1. KPbF3 (potassium lead fluoride) (#221): TPSS formation energy -2.43 eV/atom
2. AgCuHgSnTe4 (#82): PBEsol formation energy -0.12 eV/atom
3. K2Sb2SSe3 (P1): r²SCAN formation energy -0.83 eV/atom
4. AuHgGa2 intermetallic (#63): r²SCAN formation energy -0.02 eV/atom